Formula  Symmetry  Method  Remark  Result
Bi1 Hf1 O6 Ta1  P-31c, no. 163  r2SCAN  -  pressure derivative of the band gap -26.3 meV/GPa; computed slope of E_g versus the natural logarithm of volume 3.65 eV; bulk modulus of elasticity 139 GPa
Fe1 Ga2 Ru4 Zn1  P4/mmm, no. 123  r2SCAN  -  plasma frequency ω_p 4.13 eV; root mean square (RMS) electron velocity on the Fermi surface 3.16 ×10⁵ m/s; λ × ρ_0 10.3 ×10⁻¹⁶ Ω m²; ω_p,min 3.76 eV; ω_p,max 4.31 eV; product of resistivity and electron mean free path along the most favourable axis 9.82 ×10⁻¹⁶ Ω m²
Ag1 O8 Pd1 S2  P-1, no. 2  r2SCAN  -  oxygen 2p occupation number per atom 4.8; centroid of the occupied O 2p PDOS (E_VBM = 0) -3.97 eV
B3 Ti2  Cmcm, no. 63  r2SCAN  metallic, and in good metals electrons carry most of the heat  Pugh ratio (K/G) 1.02; longitudinal wave velocity 11.0 km/s; shear sound velocity 7.19 km/s; Debye sound velocity v_D 7.88 km/s; Debye temperature θ_D 1115 K; lower limit of lattice thermal conductivity 3.2 W/(m K)
Mo2 Ni1 P1  C2/m, no. 12  r2SCAN  metallic, and in good metals electrons carry most of the heat  Pugh ratio (K/G) 2.64; longitudinal wave velocity 6.66 km/s; shear sound velocity 3.34 km/s; Debye sound velocity v_D 3.75 km/s; Debye temperature θ_D 474 K; lower limit of lattice thermal conductivity 1.3 W/(m K)
Ba(OH)I·4H2O  P-1, no. 2  r2SCAN+rVV10  -  iodine 5p occupation number per atom 5.7; centroid of the occupied I 5p PDOS (E_VBM = 0) -0.70 eV
CsCuAsO4  C2/m  r2SCAN+U  -  NN As–O separation 1.65 Å; NN Cu–O separation 1.90 Å; NN Cs–O separation 3.00 Å
As3 Ga1 Pd4 Sr2  P-4m2, no. 115  r2SCAN  -  PDOS(E_F) of strontium 4d orbitals per eV per atom of Sr 0.44; PDOS(E_F) of palladium 4d orbitals per eV per atom of Pd 0.44; PDOS(E_F) of gallium 4s orbitals per eV per atom of Ga 0.12; PDOS(E_F) of gallium 4p orbitals per eV per atom of Ga 0.49; PDOS(E_F) of arsenic 4s orbitals per eV per atom of As 0.056; PDOS(E_F) of arsenic 4p orbitals per eV per atom of As 0.63
Cl4 H1 In1  C2/c, no. 15  r2SCAN+rVV10 shifted to the HSE06 gap  -  refractive index along the b axis at 589 nm 1.69; refractive index n for 589 nm light polarised at 33° to the c axis 1.70; refractive index at 589 nm in a direction 37° from the a axis 1.83
C15H14BrCuN3O2  P-1, no. 2  r2SCAN+rVV10  -  ⟨V_Bader⟩(N) 12.6 Å^3; ⟨V_Bader⟩(H) 6.3 Å^3; ⟨V_Bader⟩(Cu) 11.4 Å^3; ⟨V_Bader⟩(C) 9.8 Å^3; ⟨V_Bader⟩(O) 16.5 Å^3; ⟨V_Bader⟩(Br) 37.5 Å^3
La1 Mg4 Ru1  Pmma, no. 51  r2SCAN  -  C44 32.6 GPa; C55 33.4 GPa; C66 42.1 GPa
Ag1 Pd5 Y2  I4/mmm, no. 139  r2SCAN  -  interband part of Im ε(ω) at a photon energy of 0.5 eV 3.8; interband part of Im ε(ω) at a photon energy of 0.75 eV 1.5; interband part of Im ε(ω) at a photon energy of 1 eV 3.7; interband part of Im ε(ω) at a photon energy of 1.25 eV 5.7; interband part of Im ε(ω) at a photon energy of 1.5 eV 19; interband part of Im ε(ω) at a photon energy of 2 eV 25
As1 Cu1 La1 P1  Imm2, no. 44  r2SCAN  -  L* (CIELAB colour) 72; colour parameter a* 0.00; CIELAB b* -2; chroma C* 2
Al5 Si6 Y4  Cmc21, no. 36  r2SCAN  -  mean Bader charge on yttrium atoms 1.58 e; mean Bader charge on aluminum atoms 1.54 e; mean Bader charge on silicon atoms -2.34 e
S4 V1 Zr2  C2/m, no. 12  r2SCAN  -  mean Bader charge on zirconium atoms 1.89 e; mean Bader charge on vanadium atoms 1.33 e; mean Bader charge on sulfur atoms -1.28 e
La2AgGa3Al4  P-4m2  r2SCAN  -  NN Ga–Al separation 2.52 Å; NN Ag–Al separation 2.60 Å; NN La–Ga separation 3.32 Å